Compound; Case; Theory; Remark; Result
pristine Al(111); ordered monolayer of the thiol C11H24S (R-SH → RS* + ½ H2, R = undecyl), 3.63 × 10¹⁴ molecules/cm², 1 per cell; optB88-vdW on rev-vdW-DF2 geometries; "not checked against measurements; a thicker slab binds a little more weakly"; energy change per molecule on reaction of the gas with the uncoated surface (negative if energy is released) -2.49 eV
bare Ga2O3(010) in its β phase; ordered monolayer of the carboxylic acid C5H10O2 (R-COOH → RCOO* + H*, R = butyl, H* on a surface anion), 2.91 × 10¹⁴ molecules/cm², 2 per cell; optB88-vdW on rev-vdW-DF2 geometries; "not checked against measurements; the uncoated surface has a lower, rebuilt form"; energy change per molecule on reaction of the gas with the uncoated surface (negative if energy is released) -3.09 eV
adsorbate-free hexagonal-phase La2O3(0001); ordered monolayer of the thiol C12H26S (R-SH → RS* + H*, R = dodecyl, H* on a surface anion), 3.74 × 10¹⁴ molecules/cm², 2 per cell; r2SCAN+rVV10 on rev-vdW-DF2 geometries; "not checked against measurements; includes a rearrangement of the surface"; energy change per molecule on reaction of the gas with the uncoated surface (negative if energy is released) -2.44 eV
unmodified HfO2(001) in the monoclinic phase; ordered monolayer of the carboxylic acid C12H24O3 (R-COOH → RCOO* + H*, R = 11-hydroxyundecyl, H* on a surface anion), 3.79 × 10¹⁴ molecules/cm², 1 per cell; BEEF-vdW on rev-vdW-DF2 geometries; "not checked against measurements; the surface may rebuild to a lower form; includes a rearrangement of the surface"; energy change per molecule on reaction of the gas with the uncoated surface (negative if energy is released) -2.44 eV
pristine Ni(111); ordered monolayer of the amine C6H7N (R-NH2 → RNH2*, R = phenyl), 4.81 × 10¹⁴ molecules/cm², 2 per cell; optB88-vdW on rev-vdW-DF2 geometries; not checked against measurements; energy change per molecule on reaction of the gas with the uncoated surface (negative if energy is released) -1.01 eV
clean MgO(100) surface; ordered monolayer of the phosphonic acid C4H11O3P (R-PO(OH)2 → RPO3H* + H*, R = butyl, H* on a surface anion), 3.79 × 10¹⁴ molecules/cm², 1 per cell; optB88-vdW on rev-vdW-DF2 geometries; not checked against measurements; energy change per molecule on reaction of the gas with the uncoated surface (negative if energy is released) -2.71 eV
pristine Ir(111); ordered monolayer of the thiol C11H24OS (R-SH → RS* + ½ H2, R = 11-hydroxyundecyl), 3.93 × 10¹⁴ molecules/cm², 1 per cell; BEEF-vdW on rev-vdW-DF2 geometries; "not checked against measurements; a thicker slab probably binds a little more strongly"; energy change per molecule on reaction of the gas with the uncoated surface (negative if energy is released) -2.14 eV
clean rutile SnO2(110); ordered monolayer of the carboxylic acid C3H6O2 (R-COOH → RCOO* + H*, R = ethyl, H* on a surface anion), 4.66 × 10¹⁴ molecules/cm², 2 per cell; optB88-vdW on rev-vdW-DF2 geometries; "not checked against measurements; sensitive to the slab's thickness; not every molecule is bonded to the surface; protons moved, so the layer isn't quite the equation's product"; energy change per molecule on reaction of the gas with the uncoated surface (negative if energy is released) -2.08 eV
clean TiN(100) surface; ordered monolayer of the carboxylic acid C13H23F3O2 (R-COOH → RCOO* + ½ H2, R = 12,12,12-trifluorododecyl), 3.2 × 10¹⁴ molecules/cm², 2 per cell; rev-vdW-DF2; not checked against measurements; "energy change per molecule on reaction of the gas with the uncoated surface (negative if energy is released) -3.14 eV; monolayer formation energy per unit area from the uncoated surface and the gas (negative if favourable) -10.0 eV/nm²; bare-surface work function Φ0 3.18 eV"
clean RuAl(110) surface; ordered monolayer of the amine C8H19N (R-NH2 → RNH2*, R = octyl), 3.99 × 10¹⁴ molecules/cm², 1 per cell; r2SCAN+rVV10 on rev-vdW-DF2 geometries; "not checked against measurements; r2SCAN+rVV10's magnetism here may be an artefact"; "energy change per molecule on reaction of the gas with the uncoated surface (negative if energy is released) -1.75 eV; bare-surface work function Φ0 4.81 eV"
pristine Co(0001); ordered monolayer of the carboxylic acid C7H5F9O2 (R-COOH → RCOO* + ½ H2, R = 1H,1H,2H,2H-perfluorohexyl), 2.72 × 10¹⁴ molecules/cm², 1 per cell; optB88-vdW on rev-vdW-DF2 geometries; not checked against measurements; energy change per molecule on reaction of the gas with the uncoated surface (negative if energy is released) -1.67 eV
pristine Cu(100); ordered monolayer of the alkyne C8H6 (R-C≡CH → RCC* + ½ H2, R = phenyl), 3.94 × 10¹⁴ molecules/cm², 2 per cell; BEEF-vdW on rev-vdW-DF2 geometries; not checked against measurements; "energy change per molecule on reaction of the gas with the uncoated surface (negative if energy is released) -0.85 eV; bare-surface work function Φ0 4.77 eV"